r2SCAN predicts that Mg<sub>4</sub>PtCu (space group I422) has an elastic constant C<sub>11</sub> of 99.6 GPa, an elastic constant C<sub>12</sub> of 74.2 GPa, an elastic constant C<sub>13</sub> of 42.4 GPa, an elastic constant C<sub>33</sub> of 140 GPa, an elastic constant C<sub>44</sub> of 34.7 GPa and an elastic constant C<sub>66</sub> of 41.7 GPa.
r²SCAN+U gives Mg3FeSi2O8 (space group P21/c) an elastic constant C<sub>11</sub> of 319 GPa, an elastic constant C<sub>12</sub> of 77.2 GPa, an elastic constant C<sub>13</sub> of 79.0 GPa, an elastic constant C<sub>22</sub> of 201 GPa, an elastic constant C<sub>23</sub> of 78.7 GPa and an elastic constant C<sub>33</sub> of 232 GPa.
r²SCAN+rVV10 gives Sr2InS4 (space group P-1) an elastic constant C<sub>24</sub> of 1.9 GPa, an elastic constant C<sub>25</sub> of -0.6 GPa, an elastic constant C<sub>26</sub> of -1.0 GPa, an elastic constant C<sub>34</sub> of -11.7 GPa, an elastic constant C<sub>35</sub> of 0.1 GPa and an elastic constant C<sub>36</sub> of -0.1 GPa.
r2SCAN gives TiNb<sub>3</sub>Sn<sub>2</sub>B<sub>2</sub> (space group P3m1) an elastic constant C<sub>11</sub> of 242 GPa, an elastic constant C<sub>12</sub> of 96.0 GPa, an elastic constant C<sub>13</sub> of 106 GPa, an elastic constant C<sub>33</sub> of 267 GPa, an elastic constant C<sub>44</sub> of 114 GPa and an elastic constant C<sub>14</sub> of 2.8 GPa.